Computed values

We ran r²SCAN on WV₁₂Ge₃ (Pmmm, no. 47) and found that its states at the Fermi level is 0.99 per eV per atom. When GaZnYCa (F4̄3m, no. 216) is calculated with r²SCAN, the states at the Fermi level is 0.38 per eV per atom. We ran r²SCAN on MoSc₅ (Cm, no. 8) and found that its states at the Fermi level is 0.70 per eV per atom. When AlZnAg (P3m1, no. 156) is calculated with r²SCAN, the states at the Fermi level is 0.22 per eV per atom. When Y₆AsTe₃S₂ (C2/m, no. 12) is calculated with r2SCAN+rVV10, the states at the Fermi level is 0.31 per eV per atom. When Ag₃Ni₂La₂ (C2/m, no. 12) is calculated with r²SCAN, the states at the Fermi level is 0.46 per eV per atom. We ran r²SCAN on Ir₂WMg (P4/mmm, no. 123) and found that its states at the Fermi level is 0.45 per eV per atom. We ran r²SCAN on CoMnB₃ (Cmcm, no. 63) and found that its states at the Fermi level is 0.30 per eV per atom. When CuC5O2N2H3Br (Pmc21) is calculated with r2SCAN+rVV10, the states at the Fermi level is 0.12 per eV per atom. When Ga₄Zn₃ScLa₂ (P4̄m2, no. 115) is calculated with r²SCAN, the states at the Fermi level is 0.32 per eV per atom. We ran r2SCAN+rVV10 on Ag3Ge4Te8 (C2/m) and found that its states at the Fermi level is 0.46 per eV per atom. When SrPdSn2 (Cmcm) is calculated with r²SCAN, the states at the Fermi level is 0.39 per eV per atom. When PtBa₂Ge (R3m, no. 160) is calculated with r2SCAN+rVV10, the states at the Fermi level is 0.59 per eV per atom. When Rh₃Zn₃O₈ (R3̄m, no. 166) is calculated with r²SCAN, the states at the Fermi level is 0.20 per eV per atom. We ran r2SCAN+rVV10 on Hf4Fe2Bi5 (P2/m) and found that its states at the Fermi level is 0.48 per eV per atom. We ran r²SCAN on Ga₂Y₃Si₃ (Cmcm, no. 63) and found that its states at the Fermi level is 0.36 per eV per atom. When InAg₂EuS₄ (I4̄2m, no. 121) is calculated with r²SCAN, the states at the Fermi level is 0.78 per eV per atom. We ran r²SCAN on ZnPtPdNi (I4̄m2, no. 119) and found that its states at the Fermi level is 0.74 per eV per atom. When RuMg₂La (Pnma, no. 62) is calculated with r²SCAN, the states at the Fermi level is 0.43 per eV per atom. When PtNi₄ (I4/m, no. 87) is calculated with r²SCAN, the states at the Fermi level is 1.11 per eV per atom. When SnTeI₆ (C2/m, no. 12) is calculated with r2SCAN+rVV10, the states at the Fermi level is 0.042 per eV per atom. We ran r2SCAN+rVV10 on Bi₄SnSr₃ (Pmn2₁, no. 31) and found that its states at the Fermi level is 0.53 per eV per atom. When AgPd₂Y (P4/mmm, no. 123) is calculated with r²SCAN, the states at the Fermi level is 0.45 per eV per atom. When Mn₂₃B₃C₃ (R3m, no. 160) is calculated with r²SCAN, the states at the Fermi level is 0.59 per eV per atom. When CrTl₂Br₄ (I4/mmm, no. 139) is calculated with r2SCAN+U+rVV10, the states at the Fermi level is 0.11 per eV per atom. We ran r²SCAN on Al₂Ti₆O (P3̄m1, no. 164) and found that its states at the Fermi level is 0.68 per eV per atom. When Ir₂MnW (I4/mmm, no. 139) is calculated with r²SCAN, the states at the Fermi level is 0.64 per eV per atom. When Pt₆TiSb (P4/mmm, no. 123) is calculated with r²SCAN, the states at the Fermi level is 0.65 per eV per atom. When ZnNiNb (Pmma, no. 51) is calculated with r²SCAN, the states at the Fermi level is 0.44 per eV per atom. We ran r²SCAN on Y₅SrS₆ (C2/m, no. 12) and found that its states at the Fermi level is 0.40 per eV per atom. When Ni₄SrB (P6/mmm, no. 191) is calculated with r²SCAN, the states at the Fermi level is 0.50 per eV per atom. We ran r²SCAN on La2Ir2In (C2/c) and found that its states at the Fermi level is 0.58 per eV per atom.